Computed values

Compound, Symmetry, Functional, Elastic constant C44 [GPa], Drude plasma energy (mean over directions) [eV], "Resistivity times mean free path, ρλ (mean over directions) [10⁻¹⁶ Ω m²]", Poisson's ratio (Hill average), Longitudinal speed of sound in a polycrystal [km/s], Transverse speed of sound in a polycrystal [km/s]
Ru2GeSi, "Fm-3m, #225", GGA-PBE, 58.86, 6.054, 14.53, 0.331, 6.097, 3.066